Computed values

We ran RPBE + transition-state theory with r2SCAN vibrations on Al on Ni's site paired with one Ni vacancy in NiAl (Pm-3m) (remark: the same calculation in r2SCAN missed its lab check on diffusion in compounds) and found that its log10(D$_{defect}$ / cm² s⁻¹) at 300 °C is -20.4.

We ran DD-RSH-CAM on Zn on Ga's site in zinc-blende GaSb (F-43m) and found that its nearest-neighbour Zn–Sb distance, charge state -1 is 2.62 Å and its off-center distance of the Zn dopant, charge state -1 is 0.03 Å.

We ran PBEsol ΔSCF on r2SCAN+rVV10 geometries on a C atom (in C3H8AlO2; bonded to 3 H and C; one of 2 alike) of the adsorbed product of the step O-AlMe(OiPr)* + H2O → O-Al(OH)(OiPr)* + CH4 (earlier: AlMe2(OiPr) monomer binds at O-H and loses Me as CH4) on amorphous InGaZnO$_{4}$ with 6.9 OH groups/nm² (at a coverage of 0.86/nm²) (remark: its lab check passed, but had no case like this; one small patch, and a learned potential made the glass; the surface is metastable, as it has a lower form; the product may have lower forms) and found that its C 1s core-electron binding energy (CEBE) from the adsorbate-free substrate's vacuum level on a scale anchored to one measured line is 289.68 eV.

We ran r2SCAN+rVV10 on Pca2₁ HfO$_{2}$ ((001) film, -1% biaxial strain, lowest-barrier unconstrained switching path found, 32 f.u.) (remark: not checked against measurements) and found that its ferroelectric switching barrier is 35.9 meV per formula unit.

We ran PBEsol ΔSCF on r2SCAN+rVV10 geometries on an S atom (bonded to 2 C) of intact adsorbed thiophene on pristine p(2×2)-reconstructed Si(100) with buckled dimers (at a coverage of 0.85/nm²) (remark: its lab check passed, but had no case like this) and found that its S 2p3/2 core-electron binding energy (CEBE) from the adsorbate-free substrate's vacuum level on a scale anchored to one measured line is 167.48 eV.

When the surface reaction between RuCl4* and AlH3* giving AlH3Cl* and RuCl3* on ruthenium (0001) is calculated with rev-vdW-DF2 (remark: this method missed its lab check; the saddle is only one stage's, and another may be higher; DFT didn't follow the whole path), the reaction barrier referenced to the separately adsorbed reactants is 0.40 eV.

We ran transition-state theory on ωB97M-V//r2SCAN+rVV10 on bis(ethylcyclopentadienyl)ruthenium adsorbed on a full inhibitor layer of 1,3-dimethylimidazol-2-ylidene (bound by IMe + H* → C5H9N2*; 0.7 per nm²) on methylated amorphous SiO2 (a model of SiOCH), with 2.8 Si-CH3 and 1.4 OH per nm² (1.45 nm² cell) (remark: not checked against measurements; one patch of a glass that a learned potential made; the slab may have a lower form; with estimated vibrations) and found that its Arrhenius activation energy E$_{a}$,des for desorption of the intact molecule, T = 250 °C is 0.86 eV, its log10 k$_{des}$ (k$_{des}$ in s⁻¹) for desorption of the intact molecule at 150 °C is 8.0, its log10 k$_{des}$ (k$_{des}$ in s⁻¹) for desorption of the intact molecule at 250 °C is 9.9 and its log10 k$_{des}$ (k$_{des}$ in s⁻¹) for desorption of the intact molecule at 350 °C is 11.3.

We ran ωB97M-V//ωB97X-D3(BJ) on the dissociative attachment reaction e⁻ + [AlI$_{3}$]2(g) → AlI$_{3}$⁻(g) + AlI$_{3}$(g) (remark: not checked against measurements) and found that its thermochemical reaction threshold ΔE(0 K) is -0.58 eV.

We ran rev-vdW-DF2//r2SCAN+rVV10 on the reaction O-Sn(NMe2)3* + H2O → O-Sn(NMe2)2(OH)* + HNMe2 (co-reactant's ligand exchange; following O-H* + Sn(NMe2)4 → O-Sn(NMe2)3* + HNMe2; the grafted Sn is bonded to one O and one OH of the surface) on hydroxylated rutile SnO$_{2}$(110) (4.7 terminal OH nm⁻², 4.7 bridging OH nm⁻²) (A = 1.29 nm² per surface cell) (remark: r2SCAN+rVV10 missed its lab check on barriers; a barrierless path may exist; a lower path may exist; sensitive to the slab's thickness) and found that its transition-state energy relative to the adsorbed state is 0.94 eV, its apparent activation energy (TS relative to the separated reactants) is 0.18 eV and its E$_{a}$,rev (from adsorbed products) is 0.46 eV.

We ran r²SCAN on a Zn atom (bonded to 4 O; 3.66 Å from the defect) at interstitial H (charge -1; as H on metal; nearest metals Zn at 1.8 Å, In at 1.9 Å, Zn at 2.4 Å, In at 3.3 Å and Zn at 3.4 Å) in a-In–Ga–Zn–O with cation ratio In:Ga:Zn = 2:1:2 (remark: not checked against measurements; a learned potential made the glass; usually not the lowest form at this charge; without the cell's charged background, about 0.2 eV higher per unit of positive charge; with the core hole its sign may differ) and found that its initial-state ΔBE(Zn 1s) vs. the Zn mean in the defect-free film is 0.01 eV and its defect-induced initial-state shift in the Zn 1s binding energy of the same atom is -0.02 eV.

When Si/Ti-terminated C54-TiSi$_{2}$(131) with one Si atom 2.8 Å below the surface replaced by Ge (lattice parameters a < b < c) is calculated with RPBE on rescaled rev-vdW-DF2 geometries (remark: the same calculation in rev-vdW-DF2 missed its lab check on pure metals), the Ge-for-Si substitution energy vs. solid germanium and silicon is 0.39 eV and the solute segregation energy (zero at the corresponding site 4.6 Å deep, negative where this site is more stable) is 0.06 eV.

When a rearranged configuration of a-Si$_{3}$N$_{4}$ with surface NH$_{2}$ and NH after Cl-for-NH$_{2}$ substitution at 3.4 nm⁻² (surface area of 1.16 nm² per cell) is calculated with r2SCAN+rVV10 (remark: a rebuilt layer, which a real surface needn't reach; one patch of a glass that a learned potential made), the broken backbonds per supercell is 1.

We ran RPBE ΔSCF on r2SCAN+rVV10 geometries on a C atom (bonded to 3 H and O; one of 4 alike) of intact adsorbed Hf(OMe)4 on Mo(110) (clean surface) (at a coverage of 0.89/nm²) (remark: its lab check passed, but had no case like this) and found that its C 1s XPS peak position on a Fermi-referenced binding-energy scale calibrated with one measured line is 286.05 eV.

When Si(nPr)Cl3 adsorbed on amorphous Si2N2O with 1.7 NH2, 3.4 OH and 3.4 NH per nm² (non-dissociative adsorption, θ = 0.85 nm⁻²) is calculated with RPBE-D3//r2SCAN+rVV10 (remark: not checked against measurements; one small patch, and a learned potential made the glass; the surface is metastable, as it has a lower form), the adsorption energy E$_{ads}$ (negative = exothermic) is -0.65 eV.

When O$_{3}$* → O$_{2}$* + O* on Rh(111) is calculated with harmonic transition-state theory on rev-vdW-DF2 (remark: this method missed its lab check on barriers; it probably has a faster way to split; no saddle, as the path falls straight to the products; a reactant or product has no intact minimum), the 300 °C reverse rate constant per site at unit coverages, log10(k/s⁻¹) is -8.4.

We ran RPBE ΔSCF on r2SCAN+rVV10 geometries on a surface Ir atom (bonded to 9 Ir, and to O of the adsorbate; 1.2 Å below the adsorbate-free surface's top heavy atom) beside intact adsorbed HCOOH on Ir(111)-(2×2) with 0.25 ML of O in fcc sites (at a coverage of 0.98/nm²) and found that its Ir 4f7/2 XPS peak position on a Fermi-referenced binding-energy scale calibrated with one measured line is 60.50 eV and its Ir 4f7/2 core-level shift with respect to the substrate line is -0.31 eV.

We ran transition-state theory on r2SCAN+rVV10 on tricarbonyl(trimethylenemethane)ruthenium adsorbed on a full inhibitor layer of aniline (bound by aniline → C6H6N* + H*; 2.7 per nm²), less one molecule per cell, on bare NiSi(010) slab cut from the Pnma cell with b as its shortest edge (lateral cell area 1.13 nm², under 10 Pa of gas) (remark: not checked against measurements; the slab has a lower form; with estimated vibrations) and found that its log10 of the equilibrium site occupancy (fraction of sites) by the intact molecule at 250 °C, neglecting reactions is -6.1.

When a substitutional Au impurity at the Mg site in MgO (magnesium oxide) (defect charge of -1) is calculated with HSE, the on-site IFC of Au (isotropic) is 6.7 eV/Å².

When an O atom (bonded to 4 In; 3.01 Å from the defect) at an O vacancy (charge +2; the missing O was bonded to 3 In; nearest metals In at 1.7 Å, In at 2.3 Å, In at 2.4 Å, In at 3.1 Å and In at 3.3 Å) in amorphous In-Ga-Zn oxide (In:Ga:Zn = 10:1:1) is calculated with LAK on r2SCAN geometries (remark: such values missed their lab check; a learned potential made the glass; includes a lasting rearrangement of the glass; the sign means little, as η is near 1), the C_Q(¹⁷O) is 2.53 MHz.

We ran HSE06 on r2SCAN geometries on an O atom (bonded to 2 In and 2 Zn; 3.28 Å from the defect) at an O vacancy holding one H (charge +1; as H on metal; the missing O was bonded to 1 In, 2 Ga and 1 Zn; nearest metals Zn at 1.9 Å, In at 2.0 Å, Ga at 2.4 Å, Ga at 2.9 Å and Ga at 3.2 Å) in a-In–Ga–Zn–O with cation ratio In:Ga:Zn = 1:2:1 (remark: such values missed their lab check; a learned potential made the glass; includes a lasting rearrangement of the glass) and found that its C_Q(¹⁷O) is -2.51 MHz.

We ran r2SCAN+rVV10 on the band of the rock of NH2 bonded to Al (mixed with the Al-N stretch of NH2 bonded to Al; 4 modes per cell) at the reacting site before the step N-H* + Hf(NMe2)4 → N-Hf(NMe2)3* + HNMe2 on AlN(10$\bar{1}$0) slab with a single H adsorbed on every top-layer N and a single NH$_{2}$ on every top-layer Al (in-plane cell area of 0.9 nm²) (remark: less sure, as it couples to atoms that were held) and found that its assigned motion's contribution to the vibrational band is 65 %.

We ran PBE0-D3(BJ)//ωB97X-D3(BJ) on the product complex for the gas-phase ligand-exchange reaction Al(CH$_{3}$)$_{2}$Cl + Zn(C$_{2}$H$_{5}$)$_{2}$ → Al(C$_{2}$H$_{5}$)(CH$_{3}$)Cl + Zn(C$_{2}$H$_{5}$)(CH$_{3}$) (spin multiplicity 1) (remark: not checked against measurements) and found that its relative enthalpy at 298 K (vs. separated reactants) is -64.7 kJ mol⁻¹.

We ran ωB97M-V//ωB97X-D3(BJ) on the reactant complex of the gas-phase reaction Si(CH3)2(N(CH3)2)2 + Si(O)(OSiH3)2 → Si(CH3)2(N(CH3)2)(OSi(OSiH3)2(N(CH3)2)) (singlet; second reactant: a molecular model of a silanone, which is an Si=O; surface modeled: silica) (remark: not checked against measurements) and found that its relative enthalpy at 298 K (vs. separated reactants) is -184.3 kJ mol⁻¹.

When gaseous SiF2(NHMe) (name: difluoro(methylamido)silicon) is calculated with ωB97X-D3(BJ), the Hirshfeld charge of the silicon atom is 0.44 e, the Hirshfeld charge per F atom is -0.20 e, the Hirshfeld charge on the methylamido ligand is -0.04 e, the Hirshfeld spin population on the Si atom is 0.72, the Hirshfeld spin population per F atom is 0.07 and the Hirshfeld spin population on the methylamido ligand is 0.15.